DFT results

* Y2Cu4Sb5 [I4/mmm]: PET-OMAD-S (machine-learned potential) Hill shear modulus 24.24 GPa, polycrystalline Young's modulus (Hill) 65.98 GPa, elastic stiffness coefficient c$_{11}$ 126.3 GPa, elastic stiffness coefficient c$_{12}$ 55.00 GPa, elastic stiffness coefficient c$_{13}$ 64.18 GPa, elastic stiffness coefficient c$_{33}$ 95.73 GPa